Calculated properties

optB88-vdW//rev-vdW-DF2 predicts that transfer of an H atom from adsorbed Mo((CH3)3CN)2(N(CH3)2)2 to the Mo(321) surface, giving Mo(CH3C(CH2)(CH3)N)((CH3)3CN)(N(CH3)2)2* + H*, with 7.8 O atoms per nm² already adsorbed (supercell area of 1.67 nm²) (remark: the same calculation in rev-vdW-DF2 missed its lab check on clean surfaces' barriers; the layer rearranges into a higher form than its reference, and a lower one may exist; it may split as it lands) has an activation barrier relative to the adsorbed reactant of 0.86 eV. DFT-r2SCAN gives a Zn atom (bonded to 4 O at 1.95 to 2.00 Å) in amorphous Ga-Zn oxide (Ga:Zn = 1:5) (defect-free, quenched sample 7) (remark: such values missed their lab check; a learned potential made the glass) a nuclear quadrupole coupling constant C_Q of ⁶⁷Zn of -15.9 MHz and a η (EFG) of 0.65.